LiAgPd2F6 (R3) by r²SCAN shifted to the HSE06 gap => zero-frequency electronic refractive index 1.83, optical permittivity ε_opt 3.36, optical constant n at 589 nm 1.92, Δn (long-wavelength limit) 0.026, Δn at 589 nm 0.033, Vd 12
NiBi2 (C2/m) by DFT-r2SCAN => average net Bader charge per Ni atom -0.28 e, average net Bader charge per Bi atom 0.14 e
C4H6N3NaO6 (P2_1/c) by r²SCAN+rVV10 => 1s orbital population per H atom (occupied states) 0.4, hydrogen 1s band centre (filled states only, valence band top at zero) -6.63 eV
TaVMo6 (P4/mmm) by DFT-r2SCAN => 400–700 nm absorption cross section per volume of a sphere in water in the small-particle limit 10 μm²/μm³, 700–1350 nm absorption cross section per volume of a sphere in water in the small-particle limit 3.8 μm²/μm³
Cd2Si2As3P (C2) by DFT-r2SCAN => dNN(Si–P) 2.27 Å, dNN(Si–As) 2.36 Å, dNN(Cd–P) 2.57 Å
AgSbSiO5 (Pnna) by DFT-r2SCAN => E_hull 30 meV atom⁻¹, E_coh per atom 4.86 eV per atom, crystallographic density Dx 5.21 g/cm3, spin-orbit-corrected formation energy per atom -1.815 eV per atom
La2PdCu4Ga3 (P-4m2) by DFT-r2SCAN => worst-axis resistivity scaling figure of merit ρ0 × λ 24.0 ×10⁻¹⁶ Ω m²
Pu2TcPt3Si4 (P-4m2) by DFT-r2SCAN => 6d orbital population per Pu atom (occupied states) 2.5, DOS-weighted average of E − EF over occupied Pu 6d states -3.60 eV, 5f orbital population per Pu atom (occupied states) 5.3, DOS-weighted average of E − EF over occupied Pu 5f states -1.19 eV, 4d orbital population per Tc atom (occupied states) 6.4, DOS-weighted average of E − EF over occupied Tc 4d states -2.10 eV
NiVO4 (C2/m) by DFT-HSE06 => calculated direct band gap 1.71 eV
Sc4GaBiN (Cmcm) by DFT-r2SCAN => density of states at the Fermi level with spin-orbit coupling 0.56 per eV per atom
elpasolite Cs2NaHoCl6 by r²SCAN+rVV10 shifted to the HSE06 gap => E_onset (direct absorption, α = 10/μm) 6.99 eV, linear absorption coefficient (direct transitions, 589 nm) 0.00 per μm, η_max of an ideal 0.5 μm thick solar cell (direct transitions only) 0.0 %
Cs2TlGaCl6 (Fm-3m) by r²SCAN+rVV10 => electron DOS effective mass 0.97 m₀, Nc at 300 K 2.4e+19 per cm³, gap to the next-higher conduction band 2.78 eV, effective mass of holes 0.76 m₀, hole density-of-states effective mass 2.6 m₀, effective valence band density of states (300 K) 1.1e+20 per cm³
Y2SnSi (Amm2) by DFT-r2SCAN => dNN(Sn–Si) 2.77 Å, dNN(Y–Si) 2.94 Å
Ba2Ni2Ga (C2/c) by DFT-r2SCAN => imaginary part of the interband dielectric function at 0.5 eV 72, imaginary part of the interband dielectric function at 0.75 eV 41, imaginary part of the interband dielectric function at 1 eV 23, imaginary part of the interband dielectric function at 1.25 eV 21, imaginary part of the interband dielectric function at 1.5 eV 20, imaginary part of the interband dielectric function at 2 eV 15
VPd5Pt6 (Cmmm) by DFT-r2SCAN => 3d orbital population per V atom (occupied states) 3.7, DOS-weighted average of E − EF over occupied V 3d states -2.64 eV, 4d orbital population per Pd atom (occupied states) 9.2, DOS-weighted average of E − EF over occupied Pd 4d states -2.92 eV, 5d orbital population per Pt atom (occupied states) 8.9, DOS-weighted average of E − EF over occupied Pt 5d states -3.39 eV
double perovskite Sr2ScOsO6 by DFT-r2SCAN => Pugh's ratio B/G 2.04, longitudinal acoustic velocity 6.51 km/s, transverse sound velocity 3.54 km/s, average elastic wave velocity vm 3.95 km/s, Debye characteristic temperature 503 K, minimum lattice thermal conductivity 1.4 W m⁻¹ K⁻¹
Nd3Au3Bi4 (I-43d) by r²SCAN+rVV10 shifted to the HSE06 gap (remark: 4f levels left out) => zero-frequency electronic refractive index 5.21, optical permittivity ε_opt 27.2, optical constant n at 589 nm 4.71, E_onset (direct absorption, α = 1/μm) 1.08 eV, calculated absorption onset energy minus bandgap 0.32 eV, E_onset (direct absorption, α = 10/μm) 1.20 eV
CsVOCl4 (C2) by DFT-HSE06 => calculated direct band gap 2.54 eV, calculated band gap with SOC 2.54 eV
Sc3MgS (Pm-3m) by DFT-r2SCAN => imaginary part of the interband dielectric function at 3 eV 5.9, imaginary part of the interband dielectric function at 5 eV 6.7
CaAgGa4 (Cmcm) by DFT-r2SCAN => imaginary part of the interband dielectric function at 3 eV 12, imaginary part of the interband dielectric function at 5 eV 4.0
CaBi2MnO6 (R3) by r²SCAN+U => CBM effective mass 1.30 m₀
Cs2CaCl3F (Immm) by r²SCAN+rVV10 => principal EFG component Vzz at the Cs site 3.14 ×10²¹ V/m², cesium electric field gradient (EFG) asymmetry parameter 0.49, absolute value of the nuclear quadrupole coupling constant of cesium 0.260 MHz, highest zero-field quadrupole resonance frequency of the Cs nuclei 0.054 MHz, principal EFG component Vzz at the Ca site -4.78 ×10²¹ V/m², calcium electric field gradient (EFG) asymmetry parameter 0.08
Rb2TeS4 (C2/m) by r²SCAN+rVV10 => electron effective mass me* at 23° to [101] 0.56 m₀, electron effective mass me* at 19° to [10−1] 1.5 m₀, electron effective mass along [010] 3.9 m₀
SrCo(AsO4)(OH) (P2_12_12_1) by r²SCAN+U => principal EFG component Vzz at the Sr site -5.62 ×10²¹ V/m², strontium electric field gradient (EFG) asymmetry parameter 0.21, absolute value of the nuclear quadrupole coupling constant of strontium 41.5 MHz, highest zero-field quadrupole resonance frequency of the Sr nuclei 6.89 MHz, principal EFG component Vzz at the Co site 10.3 ×10²¹ V/m², cobalt electric field gradient (EFG) asymmetry parameter 0.30